Computed values

| Compound | Space group | Case | Functional | Remark | Surface energy [J/m²] |
|---|---|---|---|---|---|
| LuPtSn | P-62m | (10-10) surface, 19.1 Å film | PET-OMat-S (machine-learned potential) | - | 1.17 |
| NiSiZr(0 0 1) surface | I4/mmm, No. 139 | 12.9 Å slab | DFT (r2SCAN) | - | 1.83 |
| CSiV3(1 1 0) surface | Cmcm, No. 63 | 5.8 Å slab | HISS | doubtful: it includes the strain energy of another functional's geometry | 3.13 |
| Zr5Ru4Ni | P4/mmm | (110) surface, 9.1 Å film | hybrid DFT (HSE06) | doubtful: it includes the strain energy of another functional's geometry | 2.14 |
| MgCd2STe2 | P3m1 | (11-20) surface, 6.6 Å film | DFT (r2SCAN) | - | 0.33 |
| CoPt2Al4 | R-3m | (10-11) surface, 10.7 Å film | DFT (r2SCAN) | - | 1.95 |
| Ga2LaZn5(0 1 0) surface | Immm, No. 71 | 14.1 Å slab | DFT (r2SCAN) | - | 1.05 |
| CuPtZr4(1 1 0) surface | P4/mmm, No. 123 | 7.0 Å slab | DFT (r2SCAN) | - | 1.82 |
| Ni8Ta5(10-11) surface | R-3m, No. 166 | 8.1 Å slab | optB88-vdW | doubtful: it includes the strain energy of another functional's geometry | 2.87 |
| MgNiO3(1 0 0) surface | Pnma, No. 62 | 10.2 Å slab | DFT (PBEsol) | - | 1.50 |
| Rh5CuAl6 | Immm | (001) surface, 19.1 Å film | hybrid DFT (HSE06) | doubtful: it includes the strain energy of another functional's geometry | 1.74 |
| NaS2Zr(11-20) surface | R-3m, No. 166 | 9.1 Å slab | r2SCAN+SOC | - | 0.76 |
| Co3Mn3Si2(11-20) surface | R3m, No. 160 | 5.9 Å slab | DFT (r2SCAN) | - | 1.94 |
| UBN | Cmcm | (100) surface, 3.5 Å film | hybrid DFT (HSE06) | doubtful: it includes the strain energy of another functional's geometry | 2.53 |
| Ag2GeS2Se(1 1 0) surface | Cmc2_1, No. 36 | 6.0 Å slab | DFT (LDA) | doubtful: it includes the strain energy of another functional's geometry | 0.41 |
| GeHf2(1 0 1) surface | I4/mcm, No. 140 | 6.1 Å slab | PET-OMAD-S (machine-learned potential) | - | 2.03 |
| Mg2S2SeZn(1 0 0) surface | Cmc2_1, No. 36 | 11.9 Å slab | hybrid DFT (HSE06) | - | 0.57 |
| Ca2IrSr(0 0 1) surface | Cmcm, No. 63 | 13.8 Å slab | mBEEF | doubtful: it includes the strain energy of another functional's geometry | 0.45 |
| Pd2AuCu3 | P4/mmm | (110) surface, 6.4 Å film | EAM (force field) | - | 1.43 |
| MgP2Zn2(11-20) surface | P-3m1, No. 164 | 9.8 Å slab | hybrid DFT (HSE06) | - | 0.84 |
| NbTa2(1 0 0) surface | I4/mmm, No. 139 | 6.6 Å slab | r2SCAN+SOC | doubtful: it includes the strain energy of another functional's geometry | 2.83 |
| C3Nb2Ta(1 0 0) surface | P4/nmm, No. 129 | 6.3 Å slab | hybrid DFT (HSE06) | doubtful: it includes the strain energy of another functional's geometry | 3.46 |
| CuNiP2Sr2(11-20) surface | P-6m2, No. 187 | 9.9 Å slab | PET-OMat-S (machine-learned potential) | - | 0.91 |
| Ba5RhAu2 | Pbam | (100) surface, 9.0 Å film | MS0 | doubtful: it includes the strain energy of another functional's geometry | 0.25 |